Calculated properties

compound & case & functional & remark & result \\
\hline
one HF molecule on free-standing monolayer h-BN with a ten-atom hole (two fused rings) whose 8 rim atoms each carry one H & the relaxed defect's two sides differ, and one is called the upper & HSE06-D3(BJ) on r2SCAN+rVV10 geometries & r2SCAN+rVV10 missed its lab check on the few such cases measured & adsorption energy (in its physisorption well on the upper side, negative if bound) -0.250 eV \\
solid C4H9F3Ge (SMILES [CH3][Ge]([CH3])([CH3])[C](F)(F)F) & molecular crystal, space group P21/m, 2 formula units per primitive cell, hypothetical packing copied from the Si analogue & PBE0-D4//rev-vdW-DF2 & the same calculation in rev-vdW-DF2 missed its lab check on differences between like compounds; melting and decomposition are ignored & vapour pressure at -100 °C expressed as log₁₀(p/Pa) 0.3; vapour pressure at -50 °C expressed as log₁₀(p/Pa) 3.4; vapour pressure at 0 °C expressed as log₁₀(p/Pa) 5.3; vapour pressure at 25 °C expressed as log₁₀(p/Pa) 6.1; temperature at which the vapour pressure of the solid reaches 1 Torr 199 K \\
gas-phase reaction Hf(NMe2)3(NiPr2) → Hf(NHiPr)(NMe2)3 + propene & - & PBE0-D3(BJ) & not checked against measurements & reaction enthalpy at 298 K 80.0 kJ mol⁻¹; entropy change of the reaction at 298 K and 1 bar 197 J/(mol K) \\
tetragonal HfO2 in P42/nmc with W at 12.5% of the cation sites and cation vacancies at 6.25% of the cation sites for charge neutrality & stress-free, one quasi-random Hf26W4O64 cell & r2SCAN+rVV10 & not checked against measurements; the tetragonal cell is distorted, and is tetragonal only on average & orientationally averaged ε_∞ 4.89 \\